Computed values

1. trigonal Sr3PaTi2O9 [P-3m1, trigonal]: r2SCAN shortest Ti–O distance 1.98 Å, shortest Pa–O distance 2.15 Å, shortest Sr–O distance 2.68 Å
2. orthorhombic MgRuPtGa [Pmmm, orthorhombic]: r2SCAN average imaginary part of the interband relative permittivity (800–2500 nm) 22
3. monoclinic LiCuRhF6 [C2/c, monoclinic]: r2SCAN shifted to the HSE06 gap refractive index along the b axis at 589 nm 1.76, refractive index at 28° from [001] at a wavelength of 589 nm 1.82, n(589 nm) at 29° from the a axis 1.88
4. triclinic C17H13BrN4O2 [P-1, triclinic]: r2SCAN+rVV10 ⟨q_Bader⟩(C) 0.39 e, ⟨q_Bader⟩(H) 0.09 e, ⟨q_Bader⟩(O) -1.23 e, ⟨q_Bader⟩(N) -1.29 e, ⟨q_Bader⟩(Br) -0.07 e
5. Ca3Mg2In3 [Immm]: r2SCAN shear elastic modulus 26.7 GPa, elastic modulus 64.4 GPa, Poisson's ratio 0.21, theoretical density 4.03 g/cm3, modulus of hydrostatic compression 35.6 GPa, elastic anisotropy (universal index) 0.69
6. tetragonal Y4Mg3Zn [P4/mmm, tetragonal]: r2SCAN absorption cross section per particle volume (C_abs/V) for a small sphere immersed in water, 400 to 700 nm 20 μm²/μm³, absorption cross section per particle volume (C_abs/V) for a small sphere immersed in water, 700 to 1350 nm 6.5 μm²/μm³
7. monoclinic KEuP4O12 [P2_1/c, monoclinic]: r2SCAN magnetic moment at the Eu site 5.93 μ_B
8. rhombohedral RbLiB2Br8 [R-3, rhombohedral]: r2SCAN+rVV10 V_zz at the Rb nucleus 0.46 ×10²¹ V/m², asymmetry parameter of the electric field gradient at Rb 0.00, size of the Rb NMR quadrupolar coupling C_Q 1.48 MHz, maximum rubidium nuclear quadrupole resonance (NQR) frequency 0.738 MHz, V_zz at the Li nucleus -0.008 ×10²¹ V/m², asymmetry parameter of the electric field gradient at Li 0.00